First-principles data

[r²SCAN on HSE06 geometries] 3C-carborundum [F-43m], N at the C position complexed with a vacant Si site (NC–VSi), 3C polytype, charge 0, spin 3/2, about C3v symmetry, nucleus: C with 3 Si at 1.84 Å, with the most spin, mean of 3 alike (remark: a state with opposed spins is lower; not HSE06's ground state; in a test radical the isotropic part was over 25% off the all-electron value): isotropic ¹³C hyperfine coupling a = 53.1 MHz, axial ¹³C hyperfine coupling b (A∥ = a + 2b) = 21.7 MHz
[HSE06 hybrid DFT] cubic diamond (carbon), substitutional N atom (NC), charge 0, spin 1/2, about C3v symmetry, nucleus: C with 4 C at 1.54 to 1.55 Å, 2.52 Å from the atom with the most spin, mean of 6 alike: isotropic ¹³C hyperfine coupling a = 9.43 MHz, axial ¹³C hyperfine coupling b (A∥ = a + 2b) = 1.17 MHz, net spin on the atom (in its Voronoi cell) = 0.009 electrons, net s spin on the atom (in its PAW sphere) = 0.001 electrons, net p spin on the atom (in its PAW sphere) = 0.005 electrons